Task: estimate the harmonic transition-state theory on optB88-vdW//rev-vdW-DF2 result for CH2CHCH2(ads) → CH2CCH2(ads) + H(ads) on NiSi2(111) (Si termination, Ni precoverage 15.6 nm⁻²) (1.15 nm² surface supercell) (remark: the same calculation in rev-vdW-DF2 missed its lab check on clean surfaces' barriers).
Answer: log10 of the forward rate coefficient in s⁻¹ at 200 °C 1.8, log10 of the forward rate coefficient in s⁻¹ at 300 °C 3.7, log10 of the forward rate coefficient in s⁻¹ at 400 °C 5.1 and log10 of the backward rate constant in site⁻¹ s⁻¹ at 300 °C and unit coverages 11.1

Q: What does harmonic transition-state theory on RPBE//rev-vdW-DF2 give for the reaction Ru(EtCp)2* → Ru(cyclo[C(CHCH3)CHCHCHCH])(EtCp)* + H* on Al-terminated RuAl(100) precovered with 2.5 CH3 per nm² (1.61 nm² surface supercell) (remark: may be too fast, as any rise to the separated fragments isn't counted; the reactant is unbound in this method, so this means little)?
A: The log10 of the forward rate coefficient in s⁻¹ at 200 °C is -3.4, the log10 of the forward rate coefficient in s⁻¹ at 300 °C is -0.6 and the log10 of the forward rate coefficient in s⁻¹ at 400 °C is 1.3.

Q: What does harmonic transition-state theory on r²SCAN+rVV10//rev-vdW-DF2 give for the reaction SiCl2I* → SiCl2* + I* on Si/Ti-terminated Ti5Si3(0001) (remark: the same calculation in rev-vdW-DF2 missed its lab check on barriers; run without spin, with rev-vdW-DF2's change with spin added; the program warned about an electronic state)?
A: The log10 of the forward rate coefficient in s⁻¹ at 200 °C is 4.6, the log10 of the forward rate coefficient in s⁻¹ at 300 °C is 6.0, the log10 of the forward rate coefficient in s⁻¹ at 400 °C is 6.9 and the log10 of the backward rate constant in site⁻¹ s⁻¹ at 300 °C and unit coverages is -7.2.

Task: estimate the harmonic transition-state theory on rev-vdW-DF2 result for AlH(CH3)2Cl* → Al(CH3)2Cl* + H* on Al/Cu-terminated θ-CuAl2(101) (remark: this method missed its lab check on barriers; a bond is so stretched that an adsorbate may be little more than its pieces; no saddle was found on the path).
Answer: log10 of the forward rate coefficient in s⁻¹ at 200 °C 10.3, log10 of the forward rate coefficient in s⁻¹ at 300 °C 10.9 and log10 of the forward rate coefficient in s⁻¹ at 400 °C 11.3